Calculated properties

Within DFT (LDA), Sr2ZrNbO6 in I4/m (+2.4% biaxial strain in the (100) plane) is found to have a density of states within about 0.2 eV of the Fermi level of 0.233 states/eV per atom, an energy relative to the unstrained cell of 15.20 meV/atom and a mean in-plane stress, positive in tension of 7.487 GPa.

Within SevenNet-l3i5 (machine-learned potential), ordered Ge0.5Sn0.5O2 in #65 (uniaxially strained by -1.5% along [010]) is found to have an energy relative to the unstrained cell of 2.829 meV/atom and a uniaxial stress, positive in tension of -5.578 GPa.

Within GW (G₀W₀@PBEsol), Zn2SSe in P3m1 (+3% biaxial strain in the (0001) plane) is found to have a theoretical band gap of 2.51 eV.

Within DFT-PBEsol, NbMoO5 in Amm2 (on the lattice of VMoO5) (remark: doubtful) is found to have a density of states within about 0.2 eV of the Fermi level of 0.298 states/eV per atom.